First-principles data

C$_3$HfNbTa (space group I4mm, No. 107) by r2SCAN+D3(BJ)+SOC => atomic volume 11 Å³/atom
Ba$_2$SeTe (space group R$\bar{3}$m, No. 166) by r2SCAN => atomic volume 40 Å³/atom